DFT results

Compound & Symmetry & Case & measured & Functional & Remark & Result \\
\hline
tetragonal ZrO2 & - & - & ZrO2 (phase not stated): formation enthalpy = -1097 kJ/mol (298 K) & DFT-PBE & - & ΔHf -3.40 eV per atom \\
YScAlN3 & Imm2 & +1.2% uniaxial strain along [001] & - & DFT-r2SCAN & - & volume 11.7 Å3/atom \\
TiNiSi4 & R-3m & -0.5% uniaxial strain along [11-20] & - & DFT-PBEsol & - & volume 14.4 Å3/atom \\
GaTaC2 & P63mc & - & - & DFT-PBEsol & - & volume 13.5 Å3/atom \\
HfPtSe4 & P2/m & - & - & rSCAN & doubtful: it includes the strain energy of another functional's geometry & ΔHf -0.90 eV per atom \\
monoclinic NaAuTe4 & P2/c & 2 GPa & - & DFT-PBE & - & calculated band gap Eg 0.24 eV \\
LaSc2AlN4 & I-4m2 & - & - & PET-MAD-S 1.6 (machine-learned potential) & without LO-TO splitting & highest Γ-point phonon frequency 633 cm-1 \\
orthorhombic ZnMgBr4 & Cmmm & - & - & SevenNet-l3i5 (machine-learned potential) & - & softest optical mode frequency at q = 0 (negative if unstable) -52.59 cm-1 \\
rhombohedral Zr2Nb3N5 & R-3m & - & - & DFT (LDA) & - & ΔHf -1.74 eV per atom \\
Mn2IrCoGe2 & P-6m2 & - & - & PET-OMat-S (machine-learned potential) & - & ΔHf -0.19 eV per atom \\
rhombohedral ZnCaAsI & R3m & - & - & PET-MAD-S 1.6+D3(BJ) (machine-learned potential) & doubtful: it relaxed to a cell whose proportions differ from the given one's by over 8% & volume 27.4 Å3/atom \\
half-Heusler BiNiLu & - & - & - & DFT-PBEsol & - & volume 20.9 Å3/atom \\
monoclinic Al8Cu4AgIr3 & Cm & biaxial ε∥ = +0.5%, (100) plane & - & PET-OMAD-S (machine-learned potential) & - & volume 14.8 Å3/atom \\
PtNiGeSi & Pmn21 & -1.5% uniaxial strain along [010] & - & DFT-PBE & - & electronic density of states near the Fermi level (within about 0.2 eV) 0.262 states/eV per atom \\
kappa-Co3AlC & Pm-3m & - & - & DFT-PBE & doubtful & electronic density of states near the Fermi level (within about 0.2 eV) 0.522 states/eV per atom \\
Mn5Co3N2 & Pmm2 & +2.4% shear strain between [010] and [100] & - & AM05 & doubtful & electronic density of states near the Fermi level (within about 0.2 eV) 0.768 states/eV per atom; spin polarization ratio near the Fermi energy 29.11 %; largest on-site spin moment 3.258 μ_B \\